Simulation summary

Q: What does r²SCAN give for the (110) Zr$_{2}$AuB$_{2}$ surface [#65] (12.2 Å thick film)?
A: The mean distance to the nearest neighbour is 2.228 Å, the distance between the film's outermost nuclei is 11.28 Å and the shortest distance between two atoms is 1.675 Å.

Q: What does r²SCAN give for the (100) Cs$_{2}$Tl$_{3}$Cl$_{5}$ surface [#12] (13.3 Å thick film)?
A: The electron affinity is 2.03 eV.

Q: What does r²SCAN give for YScIn2N4 [C2/m]?
A: The mean electronic relative permittivity is 8.601 and the long-wavelength refractive index (mean over directions) is 2.933.

Q: What does HSE06+D3(BJ) give for neutral antisite selenium on the mercury sublattice in mercury selenide [#62] (supercell of 32 atoms)?
A: The calculated widest gap near the Fermi level is 0.874 eV and the calculated gap between filled and empty levels is 0.874 eV.
In the lab, undoped HgSe (F-43m) shows a band gap of 0.0 eV (zero-gap material).

Q: What does SevenNet-0 (machine-learned potential) give for Li$_{3}$Hg$_{2}$In$_{3}$S$_{8}$ [#81]?
A: The formation energy is -0.74 eV per atom.

Q: What does GGA-PBEsol give for Al2MoW4 [R-3m]?
A: The volume is 15.4 Å³ per atom.

Task: estimate the GGA-PBEsol result for the (100) Sc$_{2}$Pd$_{2}$Sn surface [#127] (3.7 Å thick film).
Answer: calculated band gap 0.00 eV

Q: What does HSE06+D3(BJ) give for a two-dimensional structure of ordered Hf$_{0.75}$Ti$_{0.25}$Te$_{2}$ [#166] (N = 2 layers)?
A: The work function is 4.85 eV.

Task: estimate the HISS+SOC result for the (100) surface of CdHg2SeTe2 [Cmc21] (6.7 Å film).
Answer: electron affinity 3.85 eV

Q: What does SCAN+rVV10 give for Ga substituting for Sn (6-fold site) in CaSn2O4 [Imma] (1 in 8) (remark: doubtful: it includes the strain energy of another functional's geometry)?
A: The substitution energy is 0.09 eV.

Task: estimate the r²SCAN result for Zr substituting for W (site 3 of 4) in W2TiMoSi4 [Pmm2] (1 in 8).
Answer: lattice constant a 3.147 Å, lattice constant b 7.556 Å, lattice constant c 10.04 Å, mean distance from the doped site to its 6 nearest neighbours 2.693 Å and change in volume per atom 0.990 %

Q: What does vdW-DF give for a neutral La-on-Pd antisite (site 1 of 3) in La2Pd4Zn3In [P-4m2] (30-atom cell, from the pure elements) (remark: doubtful: it includes the strain energy of another functional's geometry)?
A: The formation energy is 2.85 eV.

Q: What does r²SCAN give for Co$_{8}$Pt [#139]?
A: The volume is 11.4 Å³ per atom.

Task: estimate the r2SCAN+rVV10 result for Sb substituting for Te (site 2 of 4) in Pb5SnTe6 [P2/m] (1 in 12) (remark: doubtful: it includes the strain energy of another functional's geometry).
Answer: substitution energy 1.21 eV

Q: What does r²SCAN give for the (100) In$_{2}$GaP$_{2}$As surface [#119] (8.2 Å thick film)?
A: The electron affinity is 3.92 eV.

Q: What does r2SCAN+D3(BJ) give for the (001) NbWMo$_{2}$C$_{2}$ surface [#4] (18.2 Å thick film)?
A: The density of states within about 0.2 eV of the Fermi level is 0.578 states/eV per atom.

Q: What does SOGGA give for RbKSrCr$_{2}$O$_{8}$ [#160]?
A: The electron effective mass is 2.68 electron masses.

Q: What does GGA-PBEsol give for a neutral N vacancy (site 2 of 4) in W2N3 [Cm] (30-atom cell, W-rich)?
A: The formation energy is 1.74 eV.

Q: What does HSE give for the (101) HfCuGe$_{2}$ surface [#129] (6.9 Å thick film)?
A: The work function is 5.00 eV.

Q: What does vdW-DF-C09 give for a two-dimensional structure of KPb$_{2}$C$_{2}$O$_{6}$F [#194] (N = 2 layers)?
A: The hole mass (harmonic mean over directions) is 1.802 m_e.

Task: estimate the r2SCAN+rVV10 result for a two-dimensional structure of germanium monoxide [#29] (N = 2 layers).
Answer: mean distance to the nearest neighbour 1.920 Å, height between the outermost atoms 7.611 Å and mean spacing of the layers 5.298 Å

Task: estimate the BEEF-vdW result for the (110) Ti$_{3}$Ru surface [#225] (8.8 Å thick film) (remark: doubtful).
Answer: surface energy 1.97 J/m²

Q: What does GW (G0W0 from r2SCAN) give for cubic lithium iodide?
A: The calculated smallest direct gap is 6.438 eV.
As measured, it has a band gap of 6.1 eV (rock salt, mostly low-temperature values).

Q: What does OFR2 give for a neutral missing platinum atom (next to 6 Au and 6 Pt) in Pt$_{3}$Au$_{2}$ [#164] (supercell of 35 atoms)?
A: The density of states within about 0.4 eV of the Fermi level is 0.981 states/eV per atom.